{"formula": "polar orthorhombic (Pca21) Hf0.5Zr0.5O2 with C on 1.56% of the anion sites and compensating vacancies on 1.56% of the O sites", "case": "stress-free, one quasi-random Hf16Zr16CO62 cell", "xc": "HSE06", "mean static permittivity (at fixed strain)": 24.3, "static permittivity along the long axis a (at fixed strain)": 19.8, "static permittivity along b (at fixed strain)": 26.4, "static permittivity along the polar axis c (at fixed strain)": 26.8}
{"formula": "rocksalt MgO", "case": "chromium substitutional on magnesium (Cr(Mg)), total magnetization (μB): 3 for q = +1, 4 for q = 0", "xc": "HSE06", "remark": "such values missed their lab check", "relaxation energy (charge +1, from the geometry of charge 0) [eV]": 1.64, "Huang Rhys factor (charge +1, from the geometry of charge 0)": 23, "effective phonon energy (charge +1, along the +1/0 configuration coordinate) [meV]": 66, "relaxation energy (charge 0, from the geometry of charge +1) [eV]": 1.73, "Huang Rhys factor (charge 0, from the geometry of charge +1)": 25, "effective phonon energy (charge 0, along the +1/0 configuration coordinate) [meV]": 65}
{"formula": "Si2Ti", "sg": "P6_222", "case": "C40 structure, uniaxial tension along [0001], all other stress components relaxed", "xc": "r2SCAN", "remark": "past the first instability in r2SCAN", "shortest Si-Si distance (among the unstrained crystal's neighbours, at the highest stress) [Å]": 2.61, "longest Si-Si distance (among the unstrained crystal's neighbours, at the highest stress) [Å]": 2.93, "shortest Ti-Si distance (among the unstrained crystal's neighbours, at the highest stress) [Å]": 2.66, "longest Ti-Si distance (among the unstrained crystal's neighbours, at the highest stress) [Å]": 2.95}
{"formula": "Er-doped polar orthorhombic Hf0.5Zr0.5O2 (Pca2₁) with Er on 6.25% of cation sites and charge-compensating vacancies on 1.56% of O sites", "case": "εxx = εyy = -2% referred to the polar phase's (111) plane, this phase's own lowest-energy orientation, one SQS realization, Hf15Zr15Er2O63", "xc": "PBEsol", "remark": "not checked against measurements", "energy relative to the polar Pca21 film [meV per formula unit]": -0.6}
{"formula": "Si3N4/GaN structure with polar interfaces", "case": "N vacancy (charge +3; 3.7 Å into the amorphous Si3N4 from the interface at the Ga face (0001) of GaN; nearest its centre are N at 1.5 Å, H at 1.6 Å and Si at 2.1 Å) in a stack", "xc": "PBEsol on HSE06 geometries", "remark": "atoms' shifts narrowly missed their lab check; one small model of the interface; includes a wider rearrangement of the stack; a bond of the stack has broken; a lower structure may be missing", "initial-state Si 2p binding-energy shift caused by the defect (one atom 3.2 Å from the defect's centre, the lower in value of 2 sorts there) [eV]": 0.45, "initial-state Si 2p binding-energy shift caused by the defect (one atom 3.2 Å from the defect's centre, the higher in value of 2 sorts there) [eV]": 1.14, "initial-state Si 2p binding-energy shift caused by the defect (one atom 3.3 Å from the defect's centre) [eV]": 1.16, "initial-state N 1s binding-energy shift caused by the defect (one atom 3.3 Å from the defect's centre) [eV]": 0.77}
{"formula": "one Cs atom on free-standing monolayer 1T-PtSe2 with one Pt vacancy", "xc": "r²SCAN+rVV10", "remark": "not checked against measurements", "barrier to pass through the sheet from where it lands (from above) [eV]": 2.40, "barrier to pass through the sheet from where it lands (from below) [eV]": 2.68}
{"formula": "gallium(III) phosphide (GaP)", "case": "Tc incorporated on the Ga sublattice, charge -1, spin 1/2, about C3v symmetry, nucleus: P with 4 Ga at 2.35 to 2.36 Å, 5.88 Å from the atom with the most spin, mean of 3 alike", "xc": "HSE06", "remark": "the isotropic part lacks core polarization", "principal ³¹P hyperfine value (smallest in size) [MHz]": 47.0, "principal ³¹P hyperfine value (middle in size) [MHz]": 48.4, "principal ³¹P hyperfine value (largest in size) [MHz]": 53.7}
{"formula": "the reaction Zn(C2H5)2* → Zn(C2H5)* + C2H5* on Ir(111) precovered with 3.1 acac per nm²", "case": "1.61 nm² cell, acac: acetylacetonate", "xc": "rev-vdW-DF2", "remark": "this method missed its lab check on clean surfaces' barriers; the layer has a lower arrangement that the search missed; the layer rearranges into a higher form than its reference, and a lower one may exist; the search may have missed a lower arrangement of the layer; getting through the layer probably has a higher barrier; it binds differently on the clean surface; the clean surface's cell may differ in width", "energy of the transition state less that on the clean surface, both relative to the gas [eV]": 1.89}